DFT results

Formula  System  Method  Remark  seg. energy (ref. like site at depth 4.2 Å, negative favors this site) [eV]
niobium substituted for one silicon atom 1.4 Å beneath the silicon-terminated (011) surface of RhSi with the MnP-type structure  unit cell with b < a < c  r2SCAN+rVV10 on rescaled rev-vdW-DF2 geometries  the same calculation in rev-vdW-DF2 missed its lab check on pure metals; a whole plane shifted sideways, so it may depend on the slab's size; reference state: a whole plane shifted sideways, so it may depend on the slab's size  -0.13